H2O adsorbed on Mo(110) precovered with 1.1 PhMe per nm², 1.75 nm² cell | optB88-vdW//rev-vdW-DF2 (remark: the same calculation in rev-vdW-DF2 missed its lab check on clean surfaces; the clean surface's cell may differ in width) | change in E_ads with respect to the pristine surface (positive = less strongly bound): 0.04 eV
RuO4 adsorbed on Ru(10-15) with a precoverage of 8.9 CO nm⁻², supercell area of 1.35 nm² | optB88-vdW//rev-vdW-DF2 (remark: the same calculation in rev-vdW-DF2 missed its lab check on clean surfaces; the layer rearranges into a higher form than its reference, and a lower one may exist; it may split as it lands; the search may have missed a lower arrangement of the layer) | change in E_ads with respect to the pristine surface (positive = less strongly bound): 2.69 eV
Rh(CH2CHCH2)3 adsorbed on Rh(111) with a precoverage of 3.8 NH nm⁻², supercell area of 1.57 nm² | RPBE//rev-vdW-DF2 (remark: the same calculation in rev-vdW-DF2 missed its lab check on clean surfaces; it may split as it lands) | change in E_ads with respect to the pristine surface (positive = less strongly bound): 0.79 eV
SiH3N(CH3)2/NiSi(111) (Ni/Si termination, acac precoverage 1.9 × 10¹⁴ cm⁻²), 1.54 nm² cell, acac: acetylacetonate | RPBE//rev-vdW-DF2 (remark: the same calculation in rev-vdW-DF2 missed its lab check on clean surfaces; an adsorbed state may be short-lived; it may split as it lands; the clean surface's cell may differ in width; it binds differently on the clean surface) | change in E_ads with respect to the pristine surface (positive = less strongly bound): 0.54 eV
Ir(CH2CHCH2)(CO)3 adsorbed on Ir(111) with a precoverage of 5.6 NH nm⁻², supercell area of 1.61 nm² | rev-vdW-DF2 (remark: this method missed its lab check on clean surfaces; a bond is so stretched that an adsorbate may be little more than its pieces; a ligand is bound by another atom than usual; the layer rearranges into a higher form than its reference, and a lower one may exist; an adsorbed state may be short-lived; it may split as it lands; the layer has a lower arrangement that the search missed; the search may have missed a lower arrangement of the layer) | change in E_ads with respect to the pristine surface (positive = less strongly bound): 1.10 eV
Al(CH3)3* on Al/Co-terminated CoAl(110) precovered with 6.6 CH3/nm², supercell area of 0.91 nm² | RPBE//rev-vdW-DF2 (remark: the same calculation in rev-vdW-DF2 missed its lab check on clean surfaces; an adsorbed state may be short-lived; it may split as it lands; it binds differently on the clean surface) | change in E_ads with respect to the pristine surface (positive = less strongly bound): 0.33 eV